First-principles data

Task: estimate the ωB97M-V//ωB97X-D3(BJ) result for the gas-phase dissociation AsMe2(NEt2)⁺ → AsMe2 + NEt2⁺ (rearranged) (remark: not checked against measurements).
Answer: dissociation energy at 0 K 0.28 eV

Task: estimate the LAK ΔSCF on r²SCAN geometries result for an O atom (neighbours Zn at 1.97 Å (which has 3 O), Ga at 1.97 Å (5 O), Zn at 2.03 Å (4 O), In at 2.19 Å (6 O); 2.66 Å from the defect) at an O vacancy with one H 3.4 Å away (charge -1; as H on metal; the missing O was bonded to 1 Ga and 2 Zn; the metals nearest to the vacant site are Zn at 1.6 Å, Zn at 1.7 Å, Zn at 2.1 Å, Zn at 2.2 Å and Zn at 3.3 Å) in a-InGaZnO (In:Ga:Zn = 1:1:4) (remark: not checked against measurements; a learned potential made the glass; it may ionize in a larger cell; metals trap two of the electrons, and in HSE06 such forms are almost never as stable as charge +1; includes a lasting rearrangement of the glass; without the cell's charged background, about 0.2 eV higher per unit of positive charge).
Answer: O 1s XPS binding energy shift vs. the mean over O atoms in the defect-free film -0.23 eV